OH-terminated β-Ga2O3(010) with 5.8 terminal and 5.8 bridging hydroxyls per nm², surface O atom (bonded to 2 Ga, and to Zn of the adsorbate; 2.0 Å below the adsorbate-free surface's top heavy atom) beside the adsorbed product of the step O-ZnEt* + H2O → O-Zn(OH)* + C2H6 (earlier: ZnEt2 binds at O-H and loses Et as C2H6), areal coverage of 0.73 per square nanometer; HSE06 ΔSCF on r²SCAN+rVV10 geometries (remark: its lab check passed, but had no case like this; the product may have lower forms); O 1s binding energy (referenced to the vacuum level of the adsorbate-free surface, calibrated to one measured line) 535.25 eV; XPS chemical shift of O 1s from the substrate component -0.50 eV
(Dy + F)-doped rutile TiO2 (16-f.u. cell, 1 Ti replaced with Dy, 1 O replaced with F), most stable configuration found, cell and ions fully relaxed, Cm symmetry, ideal rutile axes (a ≤ b); DFT-LDA (remark: not checked against measurements; the rutile cell can't hold a distortion that may lower it); a-axis lattice constant 4.572 Å; length of lattice vector b 4.575 Å; c 2.967 Å; V_cell/Z 31.03 Å3; largest departure of a unit-cell angle from 90° 1.0 deg
amorphous phase of In-Ga-Zn-O with 4:1:1 cation stoichiometry, Ga atom (bonded to 4 O; 3.30 Å from the defect) at interstitial H (charge -1; as a hydroxyl; nearest metals In at 2.6 Å, In at 2.7 Å, In at 2.7 Å, In at 3.0 Å and In at 3.1 Å); r2SCAN meta-GGA (remark: such values missed their lab check; a learned potential made the glass; it may ionize in a larger cell; metals trap two of the electrons, and in HSE06 such forms are almost never as stable as charge +1); ⁷¹Ga quadrupole coupling C_Q (eQV_zz/h) 16.4 MHz; ηQ 0.29
CH3CH2CH2N(CH3)CH3(ads) → CH3CHCH2N(CH3)CH3(ads) + H(ads) on Al/Cu-terminated θ-CuAl2(101); r²SCAN+rVV10//rev-vdW-DF2 (remark: not checked against measurements); reaction energy with each species adsorbed separately 0.38 eV
OSG network (SiCOH) of composition Si22C22O33H66 with as many CH3 groups as silicon atoms, reaction Si-CH3 + CH3OH → Si-OCH3 + CH4 of one molecule with one Si-CH3 bond, attack at the Si of one SiO3C1 unit, 1.85 Å bond picked for low final-state energy, leaving C attached to 3 H and 1 Si at 111°, 111° and 112° to this bond; PBE0-D3(BJ) on r²SCAN+rVV10 geometries (remark: not checked against measurements; the glass is a bond-switching model); ΔE(free molecule + empty glass → pre-reaction complex) 0.01 eV
gaseous SbEt2, name: diethylantimony; G0W0@ωB97X-D3(BJ)//ωB97X-D3(BJ) (remark: not checked against measurements); electron binding energy of occupied level 7, numbered downward from the highest with degenerate levels taken together 14.0 eV; electron binding energy of occupied level 8, numbered downward from the highest with degenerate levels taken together 14.4 eV; electron binding energy of occupied level 9, numbered downward from the highest with degenerate levels taken together 15.1 eV; electron binding energy of occupied level 10, numbered downward from the highest with degenerate levels taken together 15.6 eV; electron binding energy of occupied level 11, numbered downward from the highest with degenerate levels taken together 16.1 eV; electron binding energy of occupied level 12, numbered downward from the highest with degenerate levels taken together 16.7 eV
ZrSiO4 [I4_1/amd, no. 141], beryllium-on-silicon substitution (BeSi); DD-RSH-CAM; trap level Et − Ev (2-/-) 2.87 eV; trap depth Ec − Et (2-/-) 5.13 eV
EtOH adsorbed on GaN(10-10), with one F on each top Ga and one H on each top N, adsorbed without dissociation, 1.01/nm²; rev-vdW-DF2//r²SCAN+rVV10 (remark: not checked against measurements); adsorption energy E_ads (negative = exothermic) -0.80 eV
m-HfO2, complex formed by a lithium interstitial and a silicon-on-hafnium substitution (Li_i–Si_Hf), charge +1, atom: Si with 5 O at 1.67 to 1.84 Å and 1 Li at 2.43 Å, part of the defect; HSE06 ΔSCF on r²SCAN geometries (remark: such values missed their lab check; the frozen core may make Si's shifts 10 to 20% too large); Si 2p core-level binding energy shift relative to substitutional Si on the Hf site in charge state 0 0.34 eV
first reaction intermediate as water cleaves the Si-N bond of SiF3-N(SiH3)2 (a Si₃N₄ cluster model) in aqueous solution, 2 further explicit waters, in pure water, associative path; at this point: adduct; ωB97M-V/SMD//B3LYP-D4; Wiberg bond index of the Si–N bond to the leaving group 0.74; IAO charge on the central Si atom 1.98 e; IAO-derived partial atomic charge on the N being displaced -1.33 e; Si–O Wiberg index for the newly created bond 0.56
AlH(CH3) adsorbed on Al-terminated Al3Ti(110) precovered with 15.0 F per nm², periodic surface cell of 1.4 square nanometres; RPBE//rev-vdW-DF2 (remark: the same calculation in rev-vdW-DF2 missed its lab check on clean surfaces; the surface itself rearranges; the layer has a lower arrangement that the search missed; may include a further rebuilding of the surface; it binds differently on the clean surface); weakening of adsorption relative to the clean surface (positive if weaker) -0.16 eV
third intermediate in the aqueous cleavage of the Si-N bond of Si(OH)3-NHSiH3 (a cluster model of silicon nitride) by F⁻, 6 further explicit waters, etchant at 1 mol/L, associative path; at this point: adduct; ωB97M-V/SMD//B3LYP-D4; Wiberg bond index of the Si–N bond to the leaving group 0.32; IAO charge on the central Si atom 1.85 e; IAO-derived partial atomic charge on the N being displaced -0.94 e; Si–F Wiberg index for the newly created bond 0.50